Crystal; Symmetry; Case; Functional; DOS near EF (about ±0.2 eV) [states/eV per atom]; Strain energy [meV/atom]; Longitudinal stress in uniaxial tension (+) or compression (−) [GPa]
Ni3Cu2Ga; Cmmm; +3% uniaxial strain along [001], other dimensions held; DFT-PBEsol; 0.605; 6.537; 6.243